Computed values

We ran r2SCAN on monoclinic La-Co-Bi compound La4CoBi (space group C2/c, monoclinic) and found that its L* value is 76, its CIE 1976 a* coordinate is 1, its CIELAB yellow-blue coordinate b* is 1 and its colour coordinate C* (CIELAB) is 1.
When monoclinic NaScGe2O6 (space group C2/c, monoclinic) is calculated with r2SCAN, the effective electron mass at 13° to the ab-plane normal is 0.42 mₑ, the me* at 13° from a is 0.49 mₑ and the electron effective mass along the b axis is 0.64 mₑ.
We ran r2SCAN+rVV10 on hexagonal ordered HfI1.5Br1.5 (space group P-62m, hexagonal) and found that its effective mass of holes in the a–b plane is 16 mₑ and its hole mass parallel to the c-axis is 0.090 mₑ.
When LaBO3 (space group Ama2) is calculated with r2SCAN, the electron effective mass along the b axis is 1.2 mₑ, the electron mass parallel to the c-axis is 1.3 mₑ and the me* along a is 1.6 mₑ.
When triclinic K4Eu2UGe4O16 (space group P-1, triclinic) is calculated with r2SCAN shifted to the HSE06 gap, the lowest photon energy with direct absorption coefficient α_dir ≥ 1 μm⁻¹ is 3.88 eV, the calculated absorption onset energy minus bandgap is 0.29 eV, the lowest photon energy with direct absorption coefficient α_dir ≥ 10 μm⁻¹ is 6.55 eV, the direct optical absorption coefficient α at λ = 589 nm is 0.00 per μm and the maximum theoretical PV efficiency for a 0.5-micrometer-thick absorber (direct absorption only) is 0.4 %.
We ran r2SCAN on half-Heusler MnAuSb and found that its shortest Au–Sb bond length is 2.78 Å and its shortest Mn–Au bond length is 2.78 Å.
When V2SiO5 (space group Fddd) is calculated with r2SCAN+U shifted to the HSE06 gap, the lowest photon energy with direct absorption coefficient α_dir ≥ 1 μm⁻¹ is 3.30 eV, the calculated absorption onset energy minus bandgap is 0.29 eV, the lowest photon energy with direct absorption coefficient α_dir ≥ 10 μm⁻¹ is 3.50 eV, the direct optical absorption coefficient α at λ = 589 nm is 0.00 per μm and the maximum theoretical PV efficiency for a 0.5-micrometer-thick absorber (direct absorption only) is 2.3 %.
We ran r2SCAN on tetragonal plutonium cobalt silicide (PuCo2Si2) (space group I4/mmm, tetragonal) and found that its optical absorption per unit volume of a small spherical particle in water between 400 and 700 nm is 17 μm²/μm³ and its optical absorption per unit volume of a small spherical particle in water between 700 and 1350 nm is 4.0 μm²/μm³.
When triclinic thallium indium hydride (TlInH) (space group P1, triclinic) is calculated with r2SCAN+rVV10, the formation enthalpy is 0.1 eV atom⁻¹.
When La8Pd4O21 (space group P63cm) is calculated with r2SCAN, the La 5d electron count per atom (filled states) is 1.1, the EF-referenced center of mass of the occupied La 5d partial DOS is -2.57 eV, the La 4f electron count per atom (filled states) is 0.2, the EF-referenced center of mass of the occupied La 4f partial DOS is -1.63 eV, the Pd 4d electron count per atom (filled states) is 7.8 and the EF-referenced center of mass of the occupied Pd 4d partial DOS is -3.82 eV.
We ran r2SCAN+rVV10 on triclinic Li2SnSe3·7H2O (space group P-1, triclinic) and found that its shortest O–H bond length is 0.97 Å, its shortest Li–O bond length is 1.89 Å, its shortest H–Se bond length is 2.29 Å and its shortest Sn–Se bond length is 2.47 Å.
We ran r2SCAN on cubic Ni-Rh-Pd-Ga compound NiRhPdGa (space group F-43m, cubic) and found that its average Bader charge of Ni is 0.25 e, its average Bader charge of Rh is -0.46 e, its average Bader charge of Pd is -0.42 e and its average Bader charge of Ga is 0.64 e.
When tetragonal ordered RaBr0.5Cl1.5 (space group P-4m2, tetragonal) is calculated with HSE06, the calculated energy band gap is 6.0 eV.
When C8H8Cu2N8 (space group P21/c) is calculated with r2SCAN+rVV10, the distance to the convex hull is 247 meV atom⁻¹, the cohesive energy is 4.82 eV atom⁻¹ and the ρ is 2.04 g/cm3.
When trigonal Y-Ga-Sn compound YGaSn (space group P3m1, trigonal) is calculated with r2SCAN, the Y 4d projected DOS at the Fermi level (states/eV per Y atom) is 0.077, the Ga 4s projected DOS at the Fermi level (states/eV per Ga atom) is 0.006, the Ga 4p projected DOS at the Fermi level (states/eV per Ga atom) is 0.022, the Sn 5s projected DOS at the Fermi level (states/eV per Sn atom) is 0.004 and the Sn 5p projected DOS at the Fermi level (states/eV per Sn atom) is 0.034.
We ran r2SCAN on orthorhombic Ca-Au-Zn compound Ca3Au9Zn2 (space group Immm, orthorhombic) and found that its average Bader charge of Ca is 1.49 e, its average Bader charge of Au is -0.61 e and its average Bader charge of Zn is 0.51 e.